Simulation summary

When V9Mn2 (space group C2/m, No. 12) is calculated with r²SCAN, the D(EF) is 1.04 per eV per atom.

We ran r²SCAN on Sc4Pd5Zn (space group P4/mmm, No. 123) and found that its D(EF) is 0.51 per eV per atom.

When TlCuOsO5 (space group C2/c, No. 15) is calculated with r²SCAN+U, the D(EF) is 0.11 per eV per atom.

When Ba2Pt4Zn3In (space group P-4m2, No. 115) is calculated with r²SCAN, the D(EF) is 0.40 per eV per atom.